DFT results

compound & symmetry & theory & result \\
\hline
FeGe2RhSr & I-4m2, no. 119 & DFT (r2SCAN) & Sr-site Vzz -3.73 ×10²¹ V/m²; electric field gradient asymmetry η at the strontium nucleus 0.26; magnitude of the Sr quadrupole coupling constant 27.5 MHz; highest nuclear quadrupole resonance frequency of strontium 4.56 MHz; Fe-site Vzz 0.84 ×10²¹ V/m²; electric field gradient asymmetry η at the iron nucleus 0.53 \\
GeLu2NiO6 & R-3, no. 148 & r2SCAN+U & DOS effective mass md* of the conduction band 5.3 m_e; electron effective density of states (Nc) at 300 K 3e+20 cm⁻³; separation between the lowest conduction band and the next one of the same spin 0.19 eV; valence-band hole effective mass 2.3 m_e; mdh* 4.2 m_e; effective density of states at the valence band edge at 300 K 2.2e+20 cm⁻³ \\
N2SrZr & I41/amd, no. 141 & DFT (r2SCAN) & distance to the convex hull 212 meV/atom; cohesive energy 5.62 eV atom⁻¹; crystal density 5.82 g/cm3 \\
InPu2Rh2 & P4/mbm, no. 127 & DFT (r2SCAN) & Pu spin moment magnitude (with SOC) 4.33 Bohr magnetons; Rh spin moment magnitude (with SOC) 0.24 Bohr magnetons; net μ_spin (SOC) 9.23 μB per formula unit \\
Cl8Cs3K3Mn & R-3m, no. 166 & r2SCAN+U+rVV10 & computed band gap 4.05 eV \\
AuIrTa2 & P4/mmm, no. 123 & DFT (r2SCAN) & free-carrier plasma frequency 6.26 eV; rms band velocity at the Fermi level 5.92 ×10⁵ m/s; electrical resistivity times electron MFP 7.82 ×10⁻¹⁶ Ω m²; minimum plasma frequency 4.54 eV; highest plasma frequency ωp in any direction 6.96 eV; resistivity scaling figure of merit ρλ for the best axis 6.27 ×10⁻¹⁶ Ω m² \\
ordered Mg0.5Cd0.5Po & R3m, no. 160 & hybrid DFT (HSE06) & computed band gap 0.88 eV \\
NiPt5 & Cmmm, no. 65 & DFT (r2SCAN) & net magnetic moment μ 0.36 μB per atom \\
AlNSBr3 & P21/c & r2SCAN+rVV10 & average Bader volume per Al atom 5.0 Å3; average Bader volume per N atom 14.5 Å3; average Bader volume per S atom 19.6 Å3; average Bader volume per Br atom 40.2 Å3 \\
S5Sr2ZnZr & Cmc21, no. 36 & DFT (r2SCAN) & formation energy -1.91 eV atom⁻¹ \\
Mn3Ni & I4/mmm, no. 139 & DFT (r2SCAN) & logarithmic derivative of the magnetic moment with respect to volume 0.57; modulus of hydrostatic compression 110 GPa \\
Ho3Os & Pnma & DFT (r2SCAN) & second-order elastic constant C44 28.5 GPa; second-order elastic constant C55 43.7 GPa; second-order elastic constant C66 39.3 GPa \\
B10Ca2Ir & Pbam, no. 55 & DFT (r2SCAN) & second-order elastic constant C44 84.6 GPa; second-order elastic constant C55 85.4 GPa; second-order elastic constant C66 190 GPa \\
Na5NdO16W4 & I41/a, no. 88 & DFT (r2SCAN) & compression modulus 54 GPa \\
CNSb2Zr4 & P-3m1, no. 164 & DFT (r2SCAN) & g(EF) 0.45 per eV per atom \\
H2O14P4RaSi & P-1, no. 2 & hybrid DFT (HSE06) & computed band gap 7.68 eV \\